According to HISS, nitrogen substituting for oxygen in amorphous InGaZnO4 generated with a cooling rate of 270 K/ps (original local environment of the O site: 1 Ga at 1.84 Å, 2 Zn at 1.98 and 2.15 Å, 1 In at 2.20 Å) (remark: a learned potential made the glass; not checked against measurements, and a related check on crystals missed; one site in one model) has a trap depth E_c − E_t (-/+) of 1.65 eV and a trap level E_t − E_v (-/+) of 1.77 eV.